First-principles data

Q: What does GFN1-xTB (tight binding) give for 2H-WS2 (-2.25% uniaxial strain along [11-20], other dimensions held) (remark: doubtful: it relaxed to a cell whose proportions differ from the given one's by over 8%)?
A: The lowest optical-branch frequency at the BZ center (negative for an imaginary mode) is 23.40 cm^-1.

Q: What does PBE+D3(BJ) give for PbSrSbI (Pmm2) (on the lattice of SrPbAsI)?
A: The lowest optical-branch frequency at the BZ center (negative for an imaginary mode) is -43.14 cm^-1.

Task: estimate the PBEsol result for RbTlBr4 (P21/c).
Answer: lowest optical-branch frequency at the BZ center (negative for an imaginary mode) 19.22 cm^-1

Task: estimate the GFN1-xTB (tight binding) result for Al2Ga2SbAs3 (R3m).
Answer: lowest optical-branch frequency at the BZ center (negative for an imaginary mode) 25.43 cm^-1

Task: estimate the MACE-MPA-0 (machine-learned potential) result for CaCd2N2 (I4/mmm).
Answer: lowest optical-branch frequency at the BZ center (negative for an imaginary mode) -60.49 cm^-1

Task: estimate the PBEsol result for ordered AlP0.25Sb0.75 (P-4m2) (+3% shear strain between [001] and [110]).
Answer: lowest optical-branch frequency at the BZ center (negative for an imaginary mode) 54.04 cm^-1

Task: estimate the PBE+D3(BJ) result for PbO (P4/nmm) (on the lattice of SnO).
Answer: lowest optical-branch frequency at the BZ center (negative for an imaginary mode) 94.46 cm^-1

Task: estimate the PET-OMAD-S (machine-learned potential) result for alpha-Sn (Fd-3m) (-0.8% uniaxial strain along [001]).
Answer: lowest optical-branch frequency at the BZ center (negative for an imaginary mode) 183.3 cm^-1

Q: What does r²SCAN+D3(BJ) give for ordered In0.25Ga0.75S (P3m1)?
A: The lowest optical-branch frequency at the BZ center (negative for an imaginary mode) is 22.33 cm^-1.

Task: estimate the PBEsol result for InAl2AsBi2 (Cm) (on the lattice of InAl2AsSb2).
Answer: lowest optical-branch frequency at the BZ center (negative for an imaginary mode) 17.16 cm^-1

Task: estimate the PW91 result for Li2Sc (I4/mmm) (on the lattice of ScAg2).
Answer: lowest optical-branch frequency at the BZ center (negative for an imaginary mode) 290.0 cm^-1

Q: What does r²SCAN give for a sheet of GaS?
A: The lowest optical-branch frequency at the BZ center (negative for an imaginary mode) is 72.91 cm^-1.